{"formula": "O on a threefold site next to Sn and Nb in HfO₂ at a relative chemical potential Δμ(O) of −3 eV", "xc": "VASP (PBEsol, Makov-Payne)", "first-electron thermal trap depth below the CBM [eV]": 1.10, "photoionization energy of the first trapped electron [eV]": 1.76, "correlation energy (U) [eV]": 0.292, "binding energy Eb [eV]": -0.00111}